Q: What does vdW-DF2 give for NiCoGeSi(010) (Pmc21) (17.5 Å thick film)?
A: The near-Fermi-level density of states (DOS, window half-width ≈ 0.2 eV) is 0.356 states/eV per atom.

Q: What does LDA give for a sheet of NbSe2 (P63/mmc) (5 layers)?
A: The near-Fermi-level density of states (DOS, window half-width ≈ 0.2 eV) is 0.879 states/eV per atom.

Q: What does LDA give for a (100) surface slab of Pd2ThSi2 (roughly 10 Å in thickness, outermost Pd sites occupied by Ni)?
A: The near-Fermi-level density of states (DOS, window half-width ≈ 0.2 eV) is 0.724 states/eV per atom.

Task: estimate the PBE result for Al4Sr(100) (I4/mmm) (8.8 Å thick film) (remark: doubtful).
Answer: near-Fermi-level density of states (DOS, window half-width ≈ 0.2 eV) 0.415 states/eV per atom

Task: estimate the r2SCAN result for CuAl(110) (P4/mmm) (11.8 Å thick film).
Answer: near-Fermi-level density of states (DOS, window half-width ≈ 0.2 eV) 0.317 states/eV per atom

Task: estimate the PBE result for the (110) surface of PbGe (F-43m) (9.1 Å film) (remark: doubtful).
Answer: near-Fermi-level density of states (DOS, window half-width ≈ 0.2 eV) 0.174 states/eV per atom

Task: estimate the r2SCAN result for Pd2GeSi (Pmc21) (remark: doubtful).
Answer: near-Fermi-level density of states (DOS, window half-width ≈ 0.2 eV) 0.237 states/eV per atom

Q: What does PBEsol give for NiCoBaAs2 (I-4m2)?
A: The near-Fermi-level density of states (DOS, window half-width ≈ 0.2 eV) is 0.988 states/eV per atom, the spin polarization near E_F is -17.41 % and the largest on-site spin moment is 0.671 μ_B.

Q: What does PBE give for 1T-IrTe2(10-10) (6.8 Å thick film)?
A: The near-Fermi-level density of states (DOS, window half-width ≈ 0.2 eV) is 0.352 states/eV per atom.

Q: What does PBEsol give for CuMnAl2 (P4/mmm)?
A: The near-Fermi-level density of states (DOS, window half-width ≈ 0.2 eV) is 0.404 states/eV per atom, the average band velocity magnitude at E_F is 4.460 10⁵ m/s, the spin polarization near E_F is -1.91 % and the largest on-site spin moment is 2.228 μ_B.

Task: estimate the PBE result for HfTi2CN2 (Imm2).
Answer: near-Fermi-level density of states (DOS, window half-width ≈ 0.2 eV) 0.364 states/eV per atom

Q: What does PBE+D3(BJ) give for a two-dimensional (2D) nanosheet of TiHfS2Se2 (Pm) (layer count 1) (remark: doubtful)?
A: The near-Fermi-level density of states (DOS, window half-width ≈ 0.2 eV) is 0.092 states/eV per atom.

Task: estimate the PBE result for a (110) surface slab of RhMg (roughly 11 Å in thickness, outermost Rh sites occupied by Au).
Answer: near-Fermi-level density of states (DOS, window half-width ≈ 0.2 eV) 0.435 states/eV per atom

Task: estimate the PBEsol result for Ga2RhRu(110) (Fm-3m) (6.3 Å thick film).
Answer: near-Fermi-level density of states (DOS, window half-width ≈ 0.2 eV) 0.707 states/eV per atom

Task: estimate the PBE result for Lu2Pd2In (P4/mbm) (remark: doubtful).
Answer: near-Fermi-level density of states (DOS, window half-width ≈ 0.2 eV) 0.585 states/eV per atom

Task: estimate the LDA result for NbTa2Ge3Si3 (C2).
Answer: near-Fermi-level density of states (DOS, window half-width ≈ 0.2 eV) 0.375 states/eV per atom

Task: estimate the PBE+D3(BJ) result for a two-dimensional (2D) nanosheet of SnVS4 (P2/m) (layer count 1).
Answer: near-Fermi-level density of states (DOS, window half-width ≈ 0.2 eV) 0.444 states/eV per atom, spin polarization near E_F 70.68 % and largest on-site spin moment 0.823 μ_B

Q: What does LDA give for a sheet of BiTaSe4 (Cm) (2 layers)?
A: The near-Fermi-level density of states (DOS, window half-width ≈ 0.2 eV) is 0.274 states/eV per atom.

Q: What does PW91 give for α-Sn(111) (Fd-3m) (film thickness: 11.3 Å, termination: H)?
A: The near-Fermi-level density of states (DOS, window half-width ≈ 0.2 eV) is 0.026 states/eV per atom and the excess energy per unit surface area vs. the bulk and free H2 molecules is 0.317 J/m².

Task: estimate the PBEsol result for α-Ti (P63/mmc).
Answer: near-Fermi-level density of states (DOS, window half-width ≈ 0.2 eV) 1.055 states/eV per atom and average band velocity magnitude at E_F 2.608 10⁵ m/s

Task: estimate the AM05 result for MoNb(010) (Cmmm) (13.8 Å thick film).
Answer: near-Fermi-level density of states (DOS, window half-width ≈ 0.2 eV) 0.794 states/eV per atom

Task: estimate the PBE+D3 result for B2 MgAu(110) (Pm-3m) (18.4 Å thick film).
Answer: near-Fermi-level density of states (DOS, window half-width ≈ 0.2 eV) 0.310 states/eV per atom

Q: What does LDA give for PtHfGe2(100) (Pmn21) (7.7 Å thick film)?
A: The near-Fermi-level density of states (DOS, window half-width ≈ 0.2 eV) is 0.679 states/eV per atom.

Q: What does rev-vdW-DF2 give for NiCoSi4 (R-3m)?
A: The near-Fermi-level density of states (DOS, window half-width ≈ 0.2 eV) is 0.182 states/eV per atom.